DFT results

Task: estimate the HSEsol result for Sc$_{6}$Zn$_{2}$CO (Fm$\bar{3}$m, cubic).
Answer: elastic Debye temperature 588.3 K

Task: estimate the DFT (PBEsol) result for NaAgCaPbCl$_{6}$ (R3, rhombohedral).
Answer: elastic Debye temperature 160.9 K

Task: estimate the DFT (PBEsol) result for MgCdZn$_{2}$O$_{4}$ (I$\bar{4}$2m, tetragonal).
Answer: elastic Debye temperature 357.9 K

Task: estimate the DFT (PBEsol) result for BiMoN$_{3}$ (Pmc2$_{1}$, orthorhombic).
Answer: elastic Debye temperature 332.2 K

Q: What does BEEF-vdW give for Ta$_{2}$MoPd (P4/mmm, tetragonal)?
A: The elastic Debye temperature is 295.8 K.

Task: estimate the DFT (PBEsol) result for CdHgBi2As2 (Pm).
Answer: elastic Debye temperature 152.0 K

Task: estimate the DFT (PBEsol) result for SrAl$_{2}$SnO$_{6}$ (R$\bar{3}$, rhombohedral).
Answer: elastic Debye temperature 520.0 K

Q: What does DFT (PBEsol) give for RuCu3Al2 (Cmmm)?
A: The elastic Debye temperature is 441.8 K.

Task: estimate the HSEsol result for Ta$_{2}$Pb (I4/mmm, tetragonal).
Answer: elastic Debye temperature 292.7 K

Q: What does HSE06 hybrid DFT give for Ti$_{2}$HfC$_{3}$ (Immm, orthorhombic)?
A: The elastic Debye temperature is 741.6 K.

Task: estimate the DFT (PBEsol) result for Cd4SO3 (P63mc).
Answer: elastic Debye temperature 203.3 K

Task: estimate the DFT (PBEsol) result for YZrPSe (R3m, rhombohedral).
Answer: elastic Debye temperature 378.5 K

Q: What does DFT-LDA give for Mg$_{3}$SeTe$_{2}$ (I$\bar{4}$m2, tetragonal)?
A: The elastic Debye temperature is 204.8 K.

Task: estimate the DFT (PBEsol) result for Ag$_{2}$CdGeSe$_{2}$S$_{2}$ (P1, triclinic).
Answer: elastic Debye temperature 197.9 K

Task: estimate the HSE06 hybrid DFT result for MoIr$_{5}$ (Cmmm, orthorhombic).
Answer: elastic Debye temperature 464.8 K

Q: What does DFT (PBEsol) give for Hf$_{2}$RuPd (P4/mmm, tetragonal)?
A: The elastic Debye temperature is 265.6 K.

Task: estimate the DFT (PBEsol) result for Cs2Cu2SSe (Amm2).
Answer: elastic Debye temperature 130.5 K

Q: What does DFT (PBEsol) give for Ge$_{5}$HfN$_{8}$ (R$\bar{3}$m, rhombohedral)?
A: The elastic Debye temperature is 648.0 K.

Q: What does DFT (PBEsol) give for MgBe$_{2}$S$_{3}$ (Cc, monoclinic)?
A: The elastic Debye temperature is 537.3 K.

Q: What does PET-OMat-S+D3(BJ) (machine-learned potential) give for Sn$_{3}$Si$_{2}$Ge (Imm2, orthorhombic)?
A: The elastic Debye temperature is 287.2 K.

Task: estimate the r2SCAN meta-GGA result for Sr$_{2}$PdCu (R3m, rhombohedral).
Answer: elastic Debye temperature 161.8 K

Q: What does DFT (PBEsol) give for CaAg$_{4}$P$_{2}$ (Cmmm, orthorhombic)?
A: The elastic Debye temperature is 272.2 K.

Task: estimate the HISS result for Sr$_{2}$PtAl (R3m, rhombohedral).
Answer: elastic Debye temperature 115.2 K

Q: What does MACE-MPA-0 (machine-learned potential) give for Li2AcAlTe3S (Cm)?
A: The elastic Debye temperature is 195.4 K.